First-principles data

We ran r2SCAN on tetragonal Hf$_2$ZrNbO$_8$ (space group P$\bar{4}$2m) and found that its density is 8.453 g/cm³, its mean distance to the nearest neighbour is 2.034 Å, its lattice constant a is 5.054 Å, its lattice constant c is 5.145 Å and its mean distance from the Nb site to its 4 nearest neighbours is 1.983 Å.

We ran rVV10 on monoclinic C$_{10}$H$_{24}$As$_2$O$_4$ (space group C2/m) and found that its density is 1.559 g/cm³, its mean distance to the nearest neighbour is 1.237 Å, its lattice constant a is 12.52 Å, its lattice constant b is 8.412 Å, its lattice constant c is 8.315 Å and its β of the conventional cell is 119.3 °.

When trigonal NiCu$_5$ (space group P$\bar{3}$m1) is calculated with r2SCAN, the density is 9.245 g/cm³, the mean distance to the nearest neighbour is 2.502 Å, the lattice constant a is 2.512 Å, the lattice constant c is 12.37 Å and the mean distance from the Ni site to its 12 nearest neighbours is 2.502 Å.

When monoclinic K$_2$AgYb$_3$S$_6$ (space group C2/m) is calculated with r2SCAN, the density is 5.238 g/cm³ and the β of the conventional cell is 108.1 °.

We ran r2SCAN on monoclinic Pb$_2$MgZnSe$_4$ (space group Pm) and found that its density is 5.505 g/cm³, its mean distance to the nearest neighbour is 2.585 Å, its lattice constant a is 6.534 Å, its lattice constant b is 4.168 Å, its lattice constant c is 9.083 Å and its β of the conventional cell is 90.57 °.

When monoclinic BeSnPSb (space group Cc) is calculated with r2SCAN, the density is 4.921 g/cm³, the mean distance to the nearest neighbour is 2.351 Å, the lattice constant a is 8.137 Å, the lattice constant b is 8.130 Å, the lattice constant c is 6.983 Å and the β of the conventional cell is 125.0 °.

When rhombohedral Pb$_3$Ge$_2$O$_7$ (space group R$\bar{3}$c) is calculated with PBEsol, the density is 7.113 g/cm³, the mean distance to the nearest neighbour is 1.898 Å, the lattice constant a is 10.40 Å, the lattice constant c is 39.46 Å and the mean distance from the Ge site to its 4 nearest neighbours is 1.769 Å.

We ran rev-vdW-DF2 on GaAs5 (space group Cc) (at 6 GPa) and found that its density is 6.341 g/cm³, its mean distance to the nearest neighbour is 2.495 Å, its shortest distance from Ga to its first shell of neighbours is 2.555 Å, its longest distance from Ga to its first shell of neighbours is 2.628 Å and its change in volume is -18.00 %.

Experiment gives NaH (rock-salt, Fm-3m) a density of 1.4 g/cm³. We ran PBEsol on hexagonal sodium hydride (space group P6$_3$/mmc) and found that its density is 1.228 g/cm³, its mean distance to the nearest neighbour is 2.274 Å, its lattice constant a is 3.939 Å, its lattice constant c is 4.828 Å and its mean distance from the Na site to its 4 nearest neighbours is 2.309 Å.

We ran PBEsol on orthorhombic Pd$_5$Bi (space group Cmme) and found that its density is 12.83 g/cm³, its mean distance to the nearest neighbour is 2.781 Å, its lattice constant a is 5.682 Å, its lattice constant b is 7.827 Å, its lattice constant c is 8.626 Å and its mean distance from the Bi site to its 8 nearest neighbours is 2.825 Å.

When tetragonal Cu$_5$Sn$_4$ (space group I4/mmm) is calculated with r2SCAN, the density is 8.238 g/cm³, the mean distance to the nearest neighbour is 2.612 Å, the lattice constant a is 8.913 Å, the lattice constant c is 4.022 Å and the mean distance from the Sn site to its 12 nearest neighbours is 3.056 Å.

When tetragonal Mn$_3$Fe$_3$Co$_2$Pt$_2$ (space group P4mm) is calculated with PBEsol, the density is 11.53 g/cm³, the mean distance to the nearest neighbour is 2.465 Å, the lattice constant a is 2.791 Å, the lattice constant c is 15.53 Å and the mean distance from the Pt site to its 12 nearest neighbours is 2.695 Å.

When tetragonal PuNTe (space group P4/nmm) is calculated with rVV10, the density is 10.40 g/cm³, the mean distance to the nearest neighbour is 2.615 Å, the lattice constant a is 3.975 Å, the lattice constant c is 7.793 Å and the mean distance from the Pu site to its 4 nearest neighbours is 2.279 Å.

When TlCaSbCl6 (space group P312) is calculated with HSE06, the density is 3.170 g/cm³, the mean distance to the nearest neighbour is 2.738 Å, the lattice constant a is 7.076 Å, the lattice constant c is 6.993 Å and the mean distance from the Tl site to its 6 nearest neighbours is 3.280 Å.

We ran r2SCAN on GaIn3N4 (space group C2/m) and found that its density is 8.209 g/cm³, its mean distance to the nearest neighbour is 2.231 Å, its lattice constant a is 10.70 Å, its lattice constant b is 3.224 Å, its lattice constant c is 5.599 Å and its β of the conventional cell is 100.1 °.

We ran r2SCAN on trigonal ordered HfSe$_{0.5}$S$_{0.5}$ (space group P$\bar{3}$m1) and found that its density is 10.76 g/cm³, its mean distance to the nearest neighbour is 2.662 Å, its lattice constant a is 3.388 Å, its lattice constant c is 29.05 Å and its mean distance from the Hf site to its 6 nearest neighbours is 2.669 Å.

When trigonal Pd$_3$Ag$_6$Sn$_2$Bi (space group P3m1) is calculated with r2SCAN, the density is 10.51 g/cm³, the mean distance to the nearest neighbour is 2.779 Å, the lattice constant a is 4.649 Å, the lattice constant c is 11.93 Å and the mean distance from the Pd site to its first shell of neighbours is 2.969 Å.

We ran r2SCAN on monoclinic Zr$_2$Fe$_2$Cu (space group C2/c) and found that its density is 7.707 g/cm³, its mean distance to the nearest neighbour is 2.399 Å, its lattice constant a is 8.831 Å, its lattice constant b is 4.938 Å, its lattice constant c is 7.372 Å and its β of the conventional cell is 106.5 °.

We ran r2SCAN on monoclinic Y$_2$TiMoCSi$_2$ (space group Cm) and found that its density is 5.169 g/cm³, its mean distance to the nearest neighbour is 2.317 Å, its lattice constant a is 11.13 Å, its lattice constant b is 3.863 Å, its lattice constant c is 7.124 Å and its β of the conventional cell is 125.1 °.

We ran r2SCAN on monoclinic GaAlNSb (space group Cm) (Cm order with 50% unlike pairs) and found that its density is 5.254 g/cm³, its mean distance to the nearest neighbour is 2.129 Å, its lattice constant a is 12.12 Å, its lattice constant b is 7.355 Å, its lattice constant c is 8.901 Å and its β of the conventional cell is 132.2 °.

When rhombohedral In$_2$Al$_5$N$_6$As (space group R3m) is calculated with r2SCAN, the density is 4.691 g/cm³, the mean distance to the nearest neighbour is 1.943 Å, the lattice constant a is 3.306 Å, the lattice constant c is 58.74 Å and the mean distance from the N site to its 4 nearest neighbours is 2.004 Å.

We ran r2SCAN on AuPdNiGa (space group Pmmm) and found that its density is 12.64 g/cm³, its mean distance to the nearest neighbour is 2.667 Å, its lattice constant a is 3.744 Å, its lattice constant b is 3.800 Å, its lattice constant c is 3.986 Å and its mean distance from the Au site to its 12 nearest neighbours is 2.718 Å.

When cubic MgCo$_2$Si (space group Fm$\bar{3}$m) is calculated with PBEsol, the density is 6.304 g/cm³, the mean distance to the nearest neighbour is 2.442 Å, the lattice constant a is 5.640 Å and the mean distance from the Mg site to its 8 nearest neighbours is 2.442 Å.

We ran r2SCAN on cubic Nb$_{15}$Ga (space group Pm$\bar{3}$m) and found that its density is 8.524 g/cm³, its mean distance to the nearest neighbour is 2.840 Å, its lattice constant a is 6.581 Å and its mean distance from the Ga site to its 14 nearest neighbours is 3.050 Å.